Computed values

At the PBEsol on r2SCAN geometries level, substitutional Co on the Al sublattice at an anti-phase boundary on (111) in Al₃Sc [Pm-3m] (displacement vector 1/2[1-10]) (remark: not checked against measurements; this method finds another magnetic state) shows a ΔE_seg (site adjacent to the fault plane, nearest position, negative = segregation favored) of 0.216 eV and a minimum segregation energy among sites near the fault, negative if attractive of -0.028 eV.
According to r2SCAN ΔSCF on r2SCAN+rVV10 geometries, a C atom (in C2H6ClSi; bonded to 3 H and Si; one of 2 alike) of reacted SiMe3Cl (split into C2H6ClSi (on Ga and N) and CH3 (on Ga)) on clean GaN(10-10) surface (adsorbate coverage of 1.01 per nm²) (remark: its lab check passed, but had no case like this; other products may be lower) has a C 1s core-electron binding energy (CEBE) from the adsorbate-free substrate's vacuum level on a scale anchored to one measured line of 289.36 eV.
According to r2SCAN meta-GGA, a Ga atom (bonded to 4 O and 1 H; to 4 O without the defect; 1.97 Å from the defect) at interstitial H (charge -1; as H on metal; nearest metals Zn at 1.6 Å, Ga at 2.0 Å, Zn at 2.2 Å, Zn at 2.8 Å and Ga at 2.9 Å) in amorphous InGaZnO₄ cooled from the melt at 3 K/ps (remark: such values missed their lab check; a learned potential made the glass; usually not the lowest form at this charge) has a ⁷¹Ga quadrupole coupling constant (C_Q) of -14.8 MHz and an EFG tensor asymmetry of 0.56.
At the B2GP-PLYP-D3(BJ)//ωB97X-D3(BJ) level, the gas-phase dissociative electron attachment e⁻ + ZrCl3(OMe) → ZrCl2(OMe)⁻ + Cl (remark: not checked against measurements) shows a thermochemical threshold Eth(0 K) of 4.13 eV.
At the PBEsol on HSE06 geometries level, the model's 45 Zr atoms bonded to seven O in the monoclinic ZrO2 in a stack of m-ZrO₂(001) on a-SiO₂ (remark: atoms' shifts narrowly missed their lab check; one small model of the interface) shows a mean initial-state Zr 3d binding-energy shift (relative to the mean line inside the monoclinic ZrO2) of 0.01 eV, a lowest initial-state Zr 3d binding-energy shift (relative to the mean line inside the monoclinic ZrO2) of -0.33 eV and a highest initial-state Zr 3d binding-energy shift (relative to the mean line inside the monoclinic ZrO2) of 0.54 eV.
According to r2SCAN+rVV10, a wurtzite Al₀.₆₇Sc₀.₃₃N(0001) thin-film capacitor with its top and bottom Pt(001) electrodes shorted together (fcc platinum constrained to the film's in-plane cell, ordered alloy 8 cationic layers thick with minority cations along zigzag chains, one domain, sharp interfaces, polarization directed away from the electrode next to the first layer) (remark: not checked against measurements; the electrode is strained by up to 5.8%) has a layer-projected DOS at the Fermi energy, cation layer 7 of 0.011 per eV per cation and a layer-projected DOS at the Fermi energy, cation layer 8 of 0.024 per eV per cation.
At the PBEsol + Boltzmann transport with a constant mean free path level, NaTl [P6₃/mmc] (r2SCAN lattice parameters and atomic positions) (remark: not checked against measurements) shows an orbital magnetoresistance with the field perpendicular to the current (three-axis average, field × mean free path = 100 T nm) of 2.8 %, an orbital magnetoresistance with the field perpendicular to the current (three-axis average, field × mean free path = 1000 T nm) of 81 %, an orbital magnetoresistance with field parallel to current (average of three axes, B times mean free path = 100 T nm) of 0.75 % and an orbital magnetoresistance with field parallel to current (average of three axes, B times mean free path = 1000 T nm) of 9.9 %.
According to rev-vdW-DF2, an adlayer of SiF on Si-terminated Mo5Si3(110) (1.01 nm² cell) has an electron work function at a surface coverage of 9.9 nm⁻² of 6.26 eV, an average Bader charge per adsorbate at a coverage of 9.9 nm⁻² of -0.01 e, an electron work function at a surface coverage of 11.9 nm⁻² of 6.58 eV and an average Bader charge per adsorbate at a coverage of 11.9 nm⁻² of 0.00 e.
According to HSE06 hybrid DFT, an O vacancy next to Cl on the O site (V_O–Cl_O) in monoclinic ZrO₂ [P2₁/c] (charge -2, spin 1/2, on the O site with 4 Zr at a mean 2.21 Å and the O site with 3 Zr at a mean 2.09 Å, about C1 symmetry, nucleus: Zr with 7 O at 2.06 to 2.25 Å, 3.44 Å from the atom with the most spin) (remark: hardly checked against measurements for such a metal; the orbital term is left out, and may be large; the isotropic part lacks core polarization) has a ⁹¹Zr dipolar hyperfine term T (A∥ = a_iso + 2T) of 0.34 MHz.
According to B2GP-PLYP-D3(BJ)//ωB97X-D3(BJ), the gas-phase dissociation Hf(NMe2)3(OH) → Hf(NMe2)2(OH) + NMe2 (remark: not checked against measurements) has a BDE at 0 K of 4.17 eV.
According to r2SCAN meta-GGA, an In atom (bonded to 5 O; to 6 O without the defect; 3.05 Å from the defect) at an O vacancy holding one H (charge -1; as H on metal; the missing O was bonded to 3 In and 1 Ga; nearest metals Ga at 1.7 Å, In at 1.8 Å, In at 2.5 Å, Ga at 3.6 Å and Ga at 3.7 Å) in amorphous In-Ga-O with In:Ga = 1:1 (remark: not checked against measurements; a learned potential made the glass; metals trap two of the electrons, and in HSE06 such forms are almost never as stable as charge +1; without the cell's charged background, about 0.2 eV higher per unit of positive charge; with the core hole its sign may differ) has an In 1s binding energy shift in the initial-state approximation, relative to the In mean in the pristine film of -0.11 eV and a ΔEB(In 1s, initial state) with respect to the same site in the defect-free cell of 0.18 eV.
At the r2SCAN+rVV10//rev-vdW-DF2 level, I transfer from adsorbed SiHI₂ to the Mo/Si-terminated tetragonal MoSi₂(110) surface to give SiHI* and I* (remark: the same calculation in rev-vdW-DF2 missed its lab check) shows an activation barrier relative to the adsorbed reactant of 0.25 eV.
According to r2SCAN meta-GGA, amorphous gallium zinc oxide (Ga:Zn = 2:1 in atomic ratio) with interstitial hydrogen (q = -1, d(H–Ga) = 1.60 Å, d(H–Zn) = 1.82 Å, d_min(H···O) = 2.41 Å) (remark: a learned potential made the glass; this method's wavenumbers just missed their lab check) has an ω_max of H (harmonic) of 1746 cm⁻¹ and a Bader charge of H of -0.43 e.
According to optB88-vdW//r2SCAN+rVV10, tricarbonyl(trimethylenemethane)ruthenium adsorbed on bare Co(0001) (0.84 nm² cell) (remark: not checked against measurements; the adsorbed molecule has a nearly broken bond) has an energy of molecular adsorption, with negative values meaning bound of -2.54 eV.
According to rev-vdW-DF2, the band of the antisymmetric Si-H stretch of SiH3 bonded to Ge (one mode per cell) at the reacting site before the step SiH3* → SiH* + H2(g) (at two bonded surface atoms (Ge-SiH3 and Ge-H)) on Si(110) covered with hydrogen except at the reacting site (supercell cross-section 1.3 nm²) has a mean length of the bonds involved in the stretch of 1.498 angstrom.
According to r2SCAN+rVV10//rev-vdW-DF2, the reaction Ir(CH3)(CO)3* → Ir(CO)3* + CH3* on Al/Ir-terminated IrAl(110) (remark: the same calculation in rev-vdW-DF2 missed its lab check) has an activation barrier relative to the adsorbed reactant of 1.10 eV.
According to transition-state theory on HSE06-D3(BJ)//r2SCAN+rVV10, dicarbonyl(methylcyclopentadienyl)(nitrosyl)molybdenum adsorbed on beta-Si₃N₄ (0001) with 6.0 OH and 6.0 NH groups per nm² (at a gas pressure of 10 Pa, in a 1.50 nm² simulation cell) (remark: not checked against measurements; the slab has a lower form) has a log10 of the equilibrium fractional coverage by the intact molecule at 250 °C, ignoring reactions of -6.8.
According to DFT (PBEsol), NiAl [Pm-3m] (under uniaxial strain perpendicular to (100), in-plane lattice parameters fixed) (remark: past the first instability in r2SCAN) has a tensile stress (true) at 57% extension of 34.4 GPa, a tensile stress (true) at 60% extension of 34.3 GPa, a tensile stress (true) at 63% extension of 34.0 GPa and a tensile stress (true) at 66% extension of 33.5 GPa.
According to ωB97M-V//ωB97X-D3(BJ), gaseous Ru(CO)4(CNMe) (name: tetracarbonyl(methyl isocyanide)ruthenium) has a ΔE_relax (cation, neutral geometry → cation geometry) of -1.07 eV.
At the HSE06 on r2SCAN geometries level, a Zn atom (neighbours O at 1.92, 1.93, 1.93 and 1.99 Å; nearest metal Zn at 3.12 Å; 2.47 Å from the defect) at interstitial H (charge +1; as a hydroxyl; nearest metals Zn at 2.5 Å, Zn at 2.5 Å, Zn at 2.5 Å, Zn at 2.6 Å and Zn at 2.7 Å) in amorphous In-Zn-O with In:Zn = 1:5 (remark: such values missed their lab check; a learned potential made the glass) shows a ⁶⁷Zn quadrupole coupling C_Q (eQV_zz/h) of -12.1 MHz and an EFG tensor asymmetry of 0.54.
At the ωB97M-V//ωB97X-D3(BJ) level, the gas-phase protolysis Rh(CH2CHCH2)(CO)2 + HCOOH → Rh(HCOO)(CO)2 + CH3CHCH2 (remark: this method missed its lab check on transition metals' reaction enthalpies) shows a molar reaction enthalpy ΔrH at T = 298 K of -4.8 kJ mol⁻¹, a ΔGr at 1 bar and 100 °C of -6.4 kJ mol⁻¹, a ΔGr at 1 bar and 200 °C of -7.0 kJ mol⁻¹, a ΔGr at 1 bar and 300 °C of -7.5 kJ mol⁻¹ and a ΔGr at 1 bar and 400 °C of -8.1 kJ mol⁻¹.
At the r2SCAN meta-GGA level, wz-AlN with a cation-site Gd concentration of 8.33% ((0001) film, +3% epitaxial strain, one Al₄₄Gd₄N₄₈ SQS supercell) (remark: the same calculation in r2SCAN+rVV10 missed its lab check) shows an electronic dielectric constant in the basal plane of 4.58 and an electronic dielectric constant along [0001] of 4.70.
At the r2SCAN+rVV10//rev-vdW-DF2 level, the surface reaction Si₃H₈_ads + F_ads → SiH₃SiH₂SiH₂_ads + HF_ads on Si-terminated C54-TiSi₂(111) (remark: not checked against measurements) shows a reaction energy E_rxn, non-interacting separate adsorbates of 0.79 eV.
At the optB86b-vdW level, a parallel H-MoTe₂ homobilayer along the lateral displacement pathway from AbA BcB to AbA CaC (under +2% biaxial strain, stacking listed bottom to top, anions in uppercase) (remark: not checked against measurements; sensitive to the choice of valence shells) shows a formation energy of a shear domain wall within the FK model of 0.886 eV/nm, a tensile domain wall energy γDW from the Frenkel-Kontorova model of 1.432 eV/nm and a Frenkel–Kontorova soliton width for a tensile wall of 4.81 nm.